DFT results

Q: What does r2SCAN+rVV10 give for ordered LiCl0.8Br0.2 (I4/mmm, no. 139)?
A: The direction-averaged hole mass m_h (harmonic mean) is 1.002 mₑ.

Q: What does SCAN give for Ba2HfPbO6 (P4/mmm, no. 123) (remark: doubtful: it includes the strain energy of another functional's geometry)?
A: The formation energy from the elements is -2.8 eV/atom.

Task: estimate the PBEsol result for zinc-blende ZnS (F-43m, no. 216) (+1% biaxial strain in the (111) plane, other dimensions held).
Answer: average nearest-neighbor distance 2.329 Å, smallest first-neighbour distance of zinc 2.329 Å and longest Zn bond length in the first coordination shell 2.336 Å

Task: estimate the GW (G0W0 from PBE) result for hexagonal Na3Sb (P63/mmc).
Answer: calculated bandgap energy 1.0 eV
Experimentally, Na3Sb (P63/mmc) has a band gap of 1.1 eV (hexagonal, n-type photocathode).

Task: estimate the PBEsol result for CdZn3O4 (Pm).
Answer: smallest first-neighbour distance of cadmium 2.156 Å and longest Cd bond length in the first coordination shell 2.204 Å

Q: What does PBE give for RbGaTe2 (P6_3/mmc, no. 194) (remark: doubtful: it includes the strain energy of another functional's geometry)?
A: The formation energy from the elements is -0.5 eV/atom.

Task: estimate the r²SCAN result for CrFe3O6 (R3).
Answer: calculated bandgap energy 1.0 eV

Q: What does LDA give for Ga3AlP3Sb (P3m1)?
A: The cell volume per atom is 22 Å3/atom.